Crystal	System	Method	Remark	Result
wurtzite BeO	titanium substitutional on beryllium (TiBe)	DD-RSH-CAM	less sure for a partly filled d or f shell; the host's gap may be too wide; this method missed its lab check	(1-/4-) charge transition level above the VBM 10.60 eV; (1-/4-) charge transition level below the CBM 1.07 eV
protonolysis reaction SiHCl3(g) + HCl(g) → SiCl4(g) + H2(g)	-	transition-state theory with Eckart tunneling on PBE0-D3(BJ)//ωB97X-D3(BJ)	the same calculation in ωB97M-V missed its lab check on rates	base-10 logarithm of the limiting high-pressure rate constant k∞ in cm³ molecule⁻¹ s⁻¹ at 100 °C -35.4; base-10 logarithm of the limiting high-pressure rate constant k∞ in cm³ molecule⁻¹ s⁻¹ at 200 °C -30.7; base-10 logarithm of the limiting high-pressure rate constant k∞ in cm³ molecule⁻¹ s⁻¹ at 300 °C -27.6; base-10 logarithm of the limiting high-pressure rate constant k∞ in cm³ molecule⁻¹ s⁻¹ at 400 °C -25.3
atomic Cl adsorbed on Ir(111) precovered with 6.8 Cl per nm²	1.03 nm² cell	rev-vdW-DF2	-	minimum bond length from adsorbed-species chlorine to surface iridium 2.33 Å
initially clean (0001) facet of α-phase Al2O3 with HCl adsorbed to a surface density of 5.1 × 10¹⁴ molecules/cm²	1.37 nm² cell	r2SCAN+rVV10	-	vacuum-level shift ΔE_vac from the unmodified surface, with the slab-interior potential as reference 2.55 eV